DFT results

Ba2Cu7(AsO4)6 (P-1) by DFT-HSE06 -> free path beyond which half of the heat is carried at 300 K by the Boltzmann equation in HSE06 18.8 nm, share of the heat-carrying phonons' scattering that is by four-phonon collisions at 300 K by the Boltzmann equation in HSE06 17.7 %